The S<sub>O</sub> defect (site 4 of 5) in α-SrSiO<sub>3</sub> (substitution level 1/18) was studied in r²SCAN, where its energy of substitution equals 3.25 eV. The Re<sub>Pb</sub> defect in β-PbO in Pbcm (substitution level 1/16) was studied in PET-OMat-S (machine-learned potential) (remark: doubtful: it includes the strain energy of another functional's geometry), where its energy of substitution equals 2.22 eV. Within optB88-vdW, the Ti<sub>Zr</sub> defect (14-fold site) in orthorhombic Zr<sub>3</sub>AlN in Cmcm (substitution level 1/18) (remark: doubtful: it includes the strain energy of another functional's geometry) is found to have an energy of substitution of 0.38 eV. Within GGA-PBEsol, the Mg<sub>In</sub> defect (4-fold site) in rhombohedral In<sub>2</sub>Ga<sub>2</sub>N<sub>3</sub>As in R3m (substitution level 1/8) (remark: doubtful) is found to have an energy of substitution of -1.67 eV. Within PET-OMAD-S (machine-learned potential), the Te<sub>Se</sub> defect (site 1 of 3) in monoclinic Nb<sub>2</sub>W<sub>2</sub>S<sub>5</sub>Se<sub>3</sub> in Pm (substitution level 1/6) (remark: doubtful: it includes the strain energy of another functional's geometry) is found to have an energy of substitution of 0.76 eV. Within GGA-PBEsol, the Pb<sub>Sn</sub> defect (next to 3 Ni and 3 Pd) in trigonal PdAuNiSn<sub>2</sub> in P3m1 (substitution level 1/12) is found to have an energy of substitution of 0.85 eV. The Mg<sub>Cu</sub> defect in beta-PdCu (substitution level 1/16) was studied in PET-OMAD-S (machine-learned potential), where its energy of substitution equals -1.51 eV. The Ge<sub>In</sub> defect in monoclinic In<sub>2</sub>Al<sub>3</sub>P<sub>5</sub> in C2 (substitution level 1/6) was studied in r2SCAN+D3(BJ), where its energy of substitution equals 1.69 eV. Pd substituting for Ru in RuO2 in Pa-3 (1 in 8) was studied in r²SCAN, where its energy of substitution equals 1.80 eV. Within r²SCAN, As substituting for P (site 5 of 8) in In7GaP8 in Cm (1 in 16) is found to have an energy of substitution of 0.00 eV. The Ni<sub>Cu</sub> defect in tetragonal PtAgCu<sub>2</sub> in I4/mmm (substitution level 1/16) was studied in r²SCAN, where its energy of substitution equals 0.47 eV. Within GGA-PBEsol, Ag substituting for Rh in RhPdCuIn in F-43m (1 in 8) (remark: doubtful) is found to have an energy of substitution of 0.62 eV.